When B on N's site in wurtzite AlN (P63mc) is calculated with DD-RSH-CAM (remark: this charge state isn't settled), the nearest-neighbor B-Al distance (charge state 0) is 2.03 Å, the Δr(B) from the lattice site, q = 0 is 0.03 Å, the nearest-neighbor B-Al distance (charge state -1) is 1.98 Å, the Δr(B) from the lattice site, q = -1 is 0.04 Å, the nearest-neighbor B-Al distance (charge state -2) is 1.94 Å and the Δr(B) from the lattice site, q = -2 is 0.11 Å.
When a B_F center in alpha-aluminium fluoride (No. 167) is calculated with DD-RSH-CAM (remark: this charge state isn't settled), the nearest-neighbor B-Al distance (charge state -3) is 2.05 Å, the Δr(B) from the lattice site, q = -3 is 1.04 Å, the nearest-neighbor B-Al distance (charge state -4) is 1.99 Å and the Δr(B) from the lattice site, q = -4 is 0.97 Å.
We ran HSE06 hybrid DFT on a B_N center in ordered Sc0.125Al0.875N (No. 8) (ordered-alloy cell, site 2a, Al coordination number 4, mean interatomic distance to these Al atoms 1.94 Å) and found that its nearest-neighbor B-Al distance (charge state -1) is 2.03 Å, its Δr(B) from the lattice site, q = -1 is 0.07 Å, its nearest-neighbor B-Al distance (charge state -2) is 2.00 Å and its Δr(B) from the lattice site, q = -2 is 0.11 Å.